{"compound": "beta-Si3N4", "space_group": "P63/m, #176", "system": "O interstitial defect neighboring Si-site P, charge 0, Cs symmetry, local vibrational mode: the 2nd highest of 3, mostly of atoms other than the defect's P and O, in a phonon gap", "method": "RPBE at r2SCAN's lattice", "remark": "its lab check passed, but had no case like this", "harmonic wavenumber [cm-1]": 828}
{"compound": "baddeleyite (ZrO2)", "system": "Zr-site Ti neighboring Zr-site La, in its lowest form at each charge", "method": "DD-r2SCAN", "remark": "not checked against measurements", "lowest principal value of the elastic dipole (positive if it expands the crystal) (charge -1, Fermi level at the valence band top) [eV]": 4.6, "middle principal value of the elastic dipole (positive if it expands the crystal) (charge -1, Fermi level at the valence band top) [eV]": 11.5, "highest principal value of the elastic dipole (positive if it expands the crystal) (charge -1, Fermi level at the valence band top) [eV]": 23.6}